Crystal & System & Theory & Remark & Transition-state energy relative to the adsorbed reactant [eV] \\
\hline
SiH₂I₂* → SiHI₂* + H* step on NiSi(111) with Ni/Si termination and a dmap precoverage of 1.9 nm⁻² & 1.54 nm² cell, dmap: 1-dimethylamino-2-propoxide & RPBE//rev-vdW-DF2 & the layer has a lower arrangement that the search missed; the reactant is unbound in this method, so this means little & 0.15 \\